Simulation summary

At the HSE06 level, cubic calcium metasilicate perovskite ((110) plane strained biaxially by +1.5%) (remark: without LO-TO splitting) shows a highest phonon wavenumber at q = 0 (without LO–TO splitting) of 729 cm⁻¹.
According to evGW@r²SCAN, Cd3BeS4 [No. 121] has a calculated smallest direct gap of 3.102 eV.